With HSE06-D3//r²SCAN+rVV10, we obtain for W(NtBu)2(NMe2)2 adsorbed on hydroxylated β-Ga2O3(010), with 5.8 terminal OH and 5.8 bridging OH per nm² (coverage 0.49 per nm², intact) (remark: not checked against measurements; at best metastable, as a reacted form is lower in r2SCAN+rVV10) an adsorption energy E<sub>ads</sub> (negative = exothermic) of -1.49 eV. Calculations on atomic phosphorus incorporated interstitially in tetragonal WSi<sub>2</sub> just below its Si-terminated (112) facet (1.2 P atoms/nm², most stable site up to 2.15 Å deep) with rev-vdW-DF2 (remark: a host atom moved far off its site; metastable, as a structure with a displaced host atom lies over 1 eV lower) yield a ν<sub>min</sub>(P) (lowest of 3 modes, fixed host) of 313 cm^-1, a vibrational wavenumber of P in the frozen host (intermediate mode of three) of 353 cm^-1 and a frozen-host frequency of the hardest of the three vibrational modes of the phosphorus atom of 477 cm^-1. With DD-PBE0 on HSE06 geometries, we obtain for the O self-interstitial paired with a Ge atom occupying a La lattice site in hexagonal La<sub>2</sub>O<sub>3</sub> [P-3m1] (charge 0, spin 1/2, about C1 symmetry, nucleus: Ge with 4 O at 1.76 to 1.78 Å, part of the defect, 3.1 Å from the atom with the most spin) (remark: this charge is never the stable one; the isotropic part lacks core polarization) an isotropic ⁷³Ge hyperfine constant of 8.93 MHz and a ⁷³Ge anisotropic hf coupling A<sub>aniso</sub> (A∥ = A<sub>iso</sub> + 2A_aniso) of 0.18 MHz. With rev-vdW-DF2, we obtain for the band of the bend of CH bonded to two C (mixed with the C-C stretch of CH bonded to two C; the 3rd highest in wavenumber of 7 such; 2 modes per cell) at the reacting site after the step Si-H* + CoCp2 → Si-C5H5* + CoH(C5H5) on Si(100)-(2×1), with one H on each dimer atom (1.2 nm² cell) (remark: not checked against measurements; the product may have lower forms) an IR intensity per cell with the field normal to the surface of 2.3 km/mol. Calculations on the ligand transfer F* + BBr3 → Br* + BFBr2, which hands Br to a top Li atom (originally bonded to 5 F) on LiF(100) (1.18 nm² cell) with transition-state theory on ωB97M-V//r²SCAN+rVV10 (remark: r2SCAN+rVV10 missed its lab check on barriers; a lower path may exist; the saddle may be that of another motion) yield a log10 of the reaction rate per free site (s⁻¹) from the gas at 1 Torr and 250 °C of 4.0, a log10 of the reaction rate per free site (s⁻¹) from the gas at 1 Torr and 350 °C of 3.6, a lg(k/s⁻¹) at 150 °C, reactant already adsorbed of 6.3, a lg(k/s⁻¹) at 250 °C, reactant already adsorbed of 7.5 and a lg(k/s⁻¹) at 350 °C, reactant already adsorbed of 8.3. With r²SCAN+rVV10, we obtain for wurtzite ZnS with Mg on 41.7% of the cation sites (stress-free, one quasi-random Zn28Mg20S48 cell) a crystal volume per cation-sublattice site of 41.29 Å^3, a unit-cell c/a ratio of 1.629 and a ⟨u⟩ of 0.3761. Calculations on K_Sr–V_O co-doped perovskite SrHfO<sub>3</sub> (2 K_Sr and 1 V_O in 8 formula units) (lowest arrangement found, stress-free, space group Pm, pseudocubic axes a ≤ b ≤ c, single domain at 0 K and fixed strain) with LDA (remark: not checked against measurements) yield an effective dielectric constant along the a axis over a ±1 MV/cm field range of 27.6, an induced polarization P<sub>ind</sub> (1 MV/cm, E ∥ a, stiffer sense) of 2.32 μC cm⁻², a stored energy density at 1 MV/cm along a (stiffer field polarity) of 1.16 J/cm³, a field-induced polarization along a at 1 MV/cm (softer sense) of 2.38 μC cm⁻² and an ESD at 1 MV/cm along a (softer bias polarity) of 1.20 J/cm³. Calculations on the recoil ejection of MoBr2 from the surface of initially clean Mo(110) with 7.2 Br atoms added per nm² (kick along the outward normal to the group MoBr2 as a whole with ligands that it shared with its neighbours, which has 10 Mo-Mo and 4 Br-Mo bonds to the surface and whose Mo lies 2.08 Å below the highest atom, 0.84 nm² cell at 0 K, one trajectory after a recoil of 9.642 eV) with r²SCAN molecular dynamics yield a normal translational energy of MoBr<sub>2</sub> at t = 21.74 fs of 8.21 eV, a normal translational energy of MoBr<sub>2</sub> at t = 43.38 fs of 6.28 eV, a normal translational energy of MoBr<sub>2</sub> at t = 67.98 fs of 4.52 eV, a normal translational energy of MoBr<sub>2</sub> at t = 95.99 fs of 3.17 eV, a normal translational energy of MoBr<sub>2</sub> at t = 130.53 fs of 2.02 eV and a normal translational energy of MoBr<sub>2</sub> at t = 178.53 fs of 1.05 eV. With r²SCAN ΔSCF, we obtain for F at an interstitial site paired with a Lu atom occupying a Hf lattice site in monoclinic HfO<sub>2</sub> (charge -2, atom: O with 2 Hf at 2.00 to 2.08 Å, 1 Lu at 2.22 Å, 1 F at 2.31 Å and 1 O at 2.43 Å, 2.2 Å from the defect) (remark: such values missed their lab check) an O 1s binding energy shift with respect to the corresponding site in the pristine bulk of -1.09 eV, an O 1s BE shift referenced to the mean over O sites in the pristine host of -1.33 eV, an initial-state contribution to the O 1s core-level shift relative to the same site in the perfect crystal of -1.08 eV and a screening contribution to the O 1s binding-energy shift with respect to the corresponding site in the pristine crystal of -0.01 eV. Calculations on an O atom (bonded to 2 In and 1 Ga; to 3 In and 1 Ga without the defect; 2.94 Å from the defect) at interstitial H (charge -1; as a hydroxyl; nearest metals Ga at 2.3 Å, Ga at 2.6 Å, In at 2.6 Å, Ga at 2.7 Å and In at 2.7 Å) in amorphous oxide of In and Ga in the atomic ratio 1:1 with r²SCAN (remark: not checked against measurements; a learned potential made the glass; metals trap two of the electrons, and in HSE06 such forms are almost never as stable as charge +1; includes a lasting rearrangement of the glass; without the cell's charged background, about 0.2 eV higher per unit of positive charge; with the core hole its sign may differ) yield an initial-state contribution to the O 1s binding energy shift from the average over O atoms in the defect-free film of -0.28 eV and an initial-state O 1s core-level binding energy shift relative to the same atom in the defect-free structure of -0.92 eV. Calculations on an O atom (bonded to 2 Ga and 1 Zn; 2.24 Å from the defect) at interstitial H (charge +1; as a hydroxyl; nearest metals Ga at 2.3 Å, Zn at 2.3 Å, Ga at 2.6 Å, Ga at 2.7 Å and Ga at 2.8 Å) in amorphous oxide of Ga and Zn in the atomic ratio 5:1 with HSE06 on r²SCAN geometries (remark: such values missed their lab check; a learned potential made the glass; includes a lasting rearrangement of the glass) yield a ¹⁷O quadrupolar coupling constant C_Q of 4.65 MHz. Calculations on the reaction CH3C(CH2)(CH3)N* → CH3C(CH2)CH3* + N* on Si-terminated Mo3Si(110) precovered with 14.8 Si per nm² (1.35 nm² cell) with optB88-vdW//rev-vdW-DF2 (remark: the same calculation in rev-vdW-DF2 missed its lab check on clean surfaces' barriers; the surface itself rearranges; the layer rearranges into a higher form than its reference, and a lower one may exist; an adsorbed state may be short-lived; the layer rearranges into a lower form than its reference; the layer has a lower arrangement that the search missed; the barrier may be too low, as DFT didn't follow the whole path) yield a reverse reaction barrier with respect to separately adsorbed products of 1.32 eV. Calculations on InAlP2 (P-4m2) with Mg on 6.25% of the Al sites (6.8×10²⁰ cm⁻³) (ordered alloy, periodic array of neutral dopants, at the undoped r2SCAN lattice, no spin-orbit coupling) with LAK on r²SCAN geometries (remark: the same calculation in HSE06 missed its lab check) yield a m<sub>opt</sub>,c of the pristine host under rigid-band hole doping to the same carrier concentration of 0.775 m_0 and a hole optical effective mass perpendicular to c from the rigid bands of the pristine host at equal carrier density of 0.668 m_0. With r²SCAN+rVV10, we obtain for SiF<sub>4</sub> bound to hydroxylated bixbyite-phase In<sub>2</sub>O<sub>3</sub>(111), areal density of bridging OH 3.4/nm² (coverage 0.56 per nm², intact) a shortest F_ads–In_surf bond distance of 2.26 angstrom, a shortest Si_ads–O_surf bond distance of 1.68 angstrom, a shortest O-H···F hydrogen bond length, from surface H to acceptor F of 1.76 angstrom and a largest adsorption-induced change in Si-F bond length of 0.179 angstrom. With rev-vdW-DF2, we obtain for the band of the bend of OH bonded to Si (the highest in wavenumber of 3 such; one mode per cell) at the reacting site before the step O-H* + SiMe3(OMe) → O-SiMe2(OMe)* + CH4 on amorphous SiO<sub>2</sub> surface with 4.1 OH groups per nm² (1.5 nm² cell) (remark: not checked against measurements; one small patch, and a learned potential made the glass) an IR intensity per cell with the field normal to the surface of 14 km/mol. Calculations on In on P's site in zinc-blende InP [F-43m] (charge +3, spin 1/2, about Cs symmetry, nucleus: In with 4 P at 2.54 to 2.58 Å, 6.51 Å from the atom with the most spin, mean of 2 alike) with r²SCAN on HSE06 geometries (remark: this charge is never the stable one) yield a Voronoi atomic spin population ρ of 0.005 electrons. Calculations on HfO<sub>2</sub>:(Sc,W) in the polar Pca2₁ phase, on 6.25% and 3.12% of cation sites respectively (stress-free, one quasi-random Hf29Sc2WO64 cell, uniform polarization reversal with the polar and spacer layers swapping roles) with r²SCAN (remark: not checked against measurements; another path to the same state is lower) yield an energy barrier to polarisation reversal, ΔE<sub>b</sub> of 54.7 meV per formula unit. With r²SCAN, we obtain for a suspended (110)-oriented film, 1.88 nm in thickness, of Al<sub>2</sub>Pt [Fm-3m] (9 atomic layers, 300 K, current along [1-10], by projection on atomic spheres) a fraction of the ballistic conductance carried by layer 1 from the top (Al/Pt) of 10.9 %, a fraction of the ballistic conductance carried by layer 2 from the top (Al/Pt) of 10.7 %, a fraction of the ballistic conductance carried by layer 3 from the top (Al/Pt) of 10.9 %, a fraction of the ballistic conductance carried by layer 4 from the top (Al/Pt) of 11.4 % and a fraction of the ballistic conductance carried by layer 5 from the top (Al/Pt) of 12.1 %. Calculations on an O atom (neighbours Ga at 1.94 Å (which has 5 O), In at 2.13 Å (6 O), In at 2.23 Å (6 O), In at 2.27 Å (6 O)) in amorphous In-Ga oxide (In:Ga = 2:1) (defect-free, quenched sample 3, 1 eV broadening, energy scale calibrated to ZnO's measured peak) with r²SCAN with a full core hole (remark: such values missed their lab check; a learned potential made the glass) yield an onset energy of the oxygen K-edge NEXAFS spectrum at the 0.25 Mb level of 532.07 eV, an O K-edge XAS centroid (528–548 eV) of 538.40 eV, an O K-edge XAS peak position (1st of 2 peaks) of 534.0 eV and an O K-edge absorption peak energy (2nd of 2 peaks) of 539.8 eV. With HSE06, we obtain for hydrogen interstitial near the heterointerface of an amorphous Al<sub>2</sub>O<sub>3</sub> film on amorphous SiO<sub>2</sub> (3.0 Å into the amorphous Al2O3 from interface 1, bonded to 1 O at charge +1, bonded to 2 Al at charge -1, Fermi level at the VBM of amorphous Al2O3, against H2 molecules) (remark: one site in one model; its depth differs with its charge; not checked against measurements) a formation energy for a defect charge of +1 of -3.12 eV. Calculations on gaseous POBr2 (name: dibromooxophosphorus) with binary-encounter-Bethe (BEB) theory on G0W0 levels//ωB97X-D3(BJ) (remark: not checked against measurements) yield an electron energy at the peak of the ionisation cross section of 69 eV. With HISS, we obtain for a Mo atom occupying a Ti lattice site in antiferrodistortive O<sub>3</sub>SrTi (net spin 1 μB at charge +1 and 2 μB at charge 0) (remark: depends on the cell's size; may include a distortion of the host itself; such values missed their lab check) a vertical optical ionization energy, electron to the conduction band, initial charge state 0 of 2.04 eV and a vertical PL energy, valence band hole captured by the defect at q = 0 of 2.02 eV. Calculations on an isolated Si adatom on Ag(110) with RPBE (remark: not checked against measurements) yield an energy of adsorption from the free atom (negative for stable adsorption) of -3.553 eV. Calculations on an O atom (neighbours Ga at 1.83 Å (which has 4 O), Zn at 1.92 Å (4 O), Ga at 1.97 Å (4 O), Zn at 2.37 Å (5 O); 2.63 Å from the defect) at interstitial H (charge -1; as H on metal; nearest metals Ga at 1.6 Å, Ga at 2.7 Å, Ga at 2.9 Å, Zn at 3.2 Å and Zn at 3.4 Å) in amorphous mixed oxide of indium, gallium and zinc in the atomic proportions 1:2:1 with LAK ΔSCF on r²SCAN geometries (remark: not checked against measurements; a learned potential made the glass; usually not the lowest form at this charge; without the cell's charged background, about 0.2 eV higher per unit of positive charge) yield an O 1s XPS binding energy shift vs. the mean over O atoms in the defect-free film of 0.22 eV.